Calculated properties

RPBE//r2SCAN+rVV10 gives the etch step (*Ge)(*GeH)2Ge(OH) + H2O(g) → (*GeH)2Ge(OH)2 + *GeH (H2O breaking the Ge-Ge back bond) on H-terminated Ge(110) (one H per surface Ge atom) (1.36 nm² surface cell) (remark: r2SCAN+rVV10 missed its lab check on barriers; a higher saddle may lie on the way; the saddle covers only part of the step) an E_act (adsorbed reactants → TS) of 1.47 eV, a TS energy relative to isolated reactants of 1.36 eV and a reverse barrier of 0.82 eV.